Calculated properties

- Gd2GeAs2 in Ibam: PBE+U net magnetic moment 2.89 μB per atom
- LaNiAs in P63/mmc: GGA-PBE net magnetic moment 0.00 μB per atom
- Hg2MnAs2O9 in I4cm: PBE+U net magnetic moment 0.21 μB per atom
- MnTe in P63/mmc: GGA-PBEsol (remark: not the ground state; doubtful) net magnetic moment 1.67 μB per atom
- CuFeI4 in Cm, -1.5% biaxial strain in the (001) plane: LDA net magnetic moment 0.65 μB per atom
- Cs2Zn3CrP4 in C222: GGA-PBE net magnetic moment 0.00 μB per atom
- TiBiSc2O6 in No. 146: GGA-PBEsol net magnetic moment 0.09 μB per atom
- Ca3Fe2W2O12 in No. 6: r²SCAN net magnetic moment 0.00 μB per atom
- Fe2CoNi5 in No. 47, -2.4% biaxial strain in the (100) plane: GGA-PBEsol net magnetic moment 1.28 μB per atom
- Mn2P in No. 189, spins ferromagnetic: GGA-PBEsol net magnetic moment 1.18 μB per atom
- TiV2NbO8 in No. 65, -1.2% biaxial strain in the (100) plane: HSE net magnetic moment 0.25 μB per atom
- YFeGe2O7 in C2/m: PBE+U net magnetic moment 0.00 μB per atom
- Ag2VF5 in No. 15: r²SCAN net magnetic moment 0.00 μB per atom
- FePtPd2 in No. 225, at 8 GPa: GGA-PBEsol net magnetic moment 0.94 μB per atom
- V2PBr in No. 38, at 10 GPa: vdW-DF net magnetic moment 0.01 μB per atom
- ScMn2Co5B2 in No. 127: GGA-PBE net magnetic moment 0.86 μB per atom
- ilmenite-type MnGeO3 in R-3, +1% uniaxial strain along [0001]: GGA-PBE net magnetic moment 0.00 μB per atom
- CdFeOS in R3m: GGA-PBEsol net magnetic moment 0.93 μB per atom
- K2MgCrF6 in I4/mmm, at 10 GPa: LDA+U net magnetic moment 0.40 μB per atom
- LaMn2Ni3 in No. 191: GGA-PBEsol net magnetic moment 1.24 μB per atom
- MnSiF6 in No. 123: rev-vdW-DF2 net magnetic moment 0.58 μB per atom
- FeB in No. 62, +2% biaxial strain in the (010) plane: GGA-PBEsol net magnetic moment 0.58 μB per atom [measured: unstrained FeB (Pnma): saturation moment per atom 0.56 μB (extrapolated to 0 K)]
- Co3Au3Sn2 in No. 187, -1.5% biaxial strain in the (0001) plane: PW91 net magnetic moment 0.41 μB per atom
- Fe5Pt3Ni2 in P4/mmm, -1.5% biaxial strain in the (100) plane: GGA-PBEsol net magnetic moment 1.59 μB per atom